First-principles data

## Al5GaAs5Se [P1]
PBEsol results
electronic density of states near the Fermi level (within about 0.4 eV): 0.327 states/eV per atom